Simulation summary

compound & symmetry & functional & result \\
\hline
C9H8O4S & P-1 & r²SCAN+rVV10 & NN H–O separation 1.01 Å; NN C–H separation 1.08 Å; NN C–O separation 1.23 Å; distance between nearest carbon atoms 1.38 Å; NN C–S separation 1.76 Å \\
AlPbIO6 & P312 & DFT-r2SCAN & elastic modulus c11 240 GPa; elastic modulus c12 99.9 GPa; elastic modulus c13 62.2 GPa; elastic modulus c33 133 GPa; elastic modulus c44 43.9 GPa; elastic modulus c15 -18.2 GPa \\